First-principles data

tetragonal SrRhAlSi2 (space group No. 119); r2SCAN meta-GGA; average volume per atom 18.1 Å3/atom
orthorhombic La4GeN2 (space group No. 63); r2SCAN meta-GGA; average volume per atom 23.2 Å3/atom
trigonal BaCaAu2P2 (space group No. 164); r2SCAN meta-GGA; average volume per atom 23.1 Å3/atom
tetragonal Ba2Ca4Bi3F2 (space group No. 139); r2SCAN+rVV10; average volume per atom 29.4 Å3/atom
cubic Tb4RhIn (space group No. 216); r2SCAN meta-GGA; average volume per atom 26.5 Å3/atom
orthorhombic ZrRhPtCu (space group No. 47); r2SCAN meta-GGA; average volume per atom 15.2 Å3/atom
rhombohedral NaTl2ScI6 (space group No. 146); r2SCAN+rVV10; average volume per atom 39.2 Å3/atom
hexagonal Zr9Ta4Pt (space group No. 194); r2SCAN meta-GGA; average volume per atom 21.8 Å3/atom
trigonal TaMo3Fe8 (space group No. 156); r2SCAN meta-GGA; average volume per atom 13.2 Å3/atom
cubic Y4CoAl (space group No. 216); r2SCAN meta-GGA; average volume per atom 24.9 Å3/atom
tetragonal Rh3PtGa4 (space group No. 139); r2SCAN meta-GGA; average volume per atom 13.9 Å3/atom
tetragonal Ca5PdPt4 (space group No. 123); r2SCAN meta-GGA; average volume per atom 20.9 Å3/atom
tetragonal CaMgCuGe2 (space group No. 119); r2SCAN meta-GGA; average volume per atom 19.3 Å3/atom
tetragonal ScMgRh4Al2 (space group No. 123); r2SCAN meta-GGA; average volume per atom 14.3 Å3/atom
monoclinic C16H19BrN2O2 (space group No. 4); r2SCAN+rVV10; average volume per atom 8.9 Å3/atom
tetragonal IrPd2Al3 (space group No. 123); r2SCAN meta-GGA; average volume per atom 13.9 Å3/atom
tetragonal La2MgPt4Sn3 (space group No. 115); r2SCAN meta-GGA; average volume per atom 22.4 Å3/atom
tetragonal PuSn2Sb (space group No. 123); r2SCAN+rVV10; average volume per atom 25.4 Å3/atom
tetragonal Cs2HfBrCl5 (space group No. 107); r2SCAN+rVV10; average volume per atom 31.1 Å3/atom
Nd2B5 (space group C2/c); r2SCAN meta-GGA; average volume per atom 13.7 Å3/atom
tetragonal Sc2Rh4GaAl (space group No. 123); r2SCAN meta-GGA; average volume per atom 14.8 Å3/atom
cubic ScW2 (space group No. 227); r2SCAN meta-GGA; average volume per atom 18.4 Å3/atom
C13H14CuN2O6 (space group P-1); r2SCAN+rVV10; average volume per atom 9.3 Å3/atom
tetragonal YScAg (space group No. 107); r2SCAN meta-GGA; average volume per atom 24.2 Å3/atom